Calculated properties

ordered Ba$_{0.5}$Sr$_{0.5}$Mg$_{2}$ (No. 186) by PET-OMat-S (machine-learned potential) => stiffness matrix element C44 7.71 GPa, Poisson's ratio from the Hill-averaged bulk and shear moduli 0.334, aggregate compressional wave velocity V$_{P}$ 3.511 km s⁻¹, polycrystalline shear wave velocity 1.751 km s⁻¹, Debye temperature (elastic) 183.4 K
CuO$_{2}$Sn, two-dimensional crystal, +1.5% in-plane biaxial strain by PET-MAD-S 1.6 (machine-learned potential) => E$_{strain}$ 5.723 meV per atom, average in-plane stress (tensile positive) 1.652 N/m
Mg3Cd (Pm-3m) by PBEsol => compression modulus 43 GPa
Al$_{3}$B$_{5}$N$_{8}$ (No. 8), +2% axial strain along [100] at fixed cross-section by PET-OMat-S (machine-learned potential) => E$_{strain}$ 4.907 meV per atom, σ$_{uniaxial}$ (tensile > 0) 10.16 GPa
Mn3Fe3Ni4 (P4/mmm) by MEAM (force field) => compression modulus 166 GPa
CuPt-ordered InGaP2 (R3m), +1.5% uniaxial strain along [0001] by WC => computed minimum vertical band gap 0.555 eV; vs observed: unstrained Ga0.5In0.5P (CuPt-ordered, R3m): band gap 1.85 eV (298 K, ordered alloy, smallest gap observed)
ordered PbSnS$_{1.5}$Se$_{0.5}$ (No. 6), shear strain of +3% between the [010] and [100] directions by PBEsol => average nearest-neighbor distance ⟨d$_{NN}$⟩ 2.855 Å, shortest Sn–neighbor distance in the first coordination shell 2.785 Å, d$_{max}$ from Sn to its first coordination shell 3.028 Å
WC-type NbN (P-6m2), +2.25% biaxial strain in the (0001) plane, other dimensions held by PBEsol => softest optical mode frequency at q = 0 (negative if unstable) 487.7 cm-1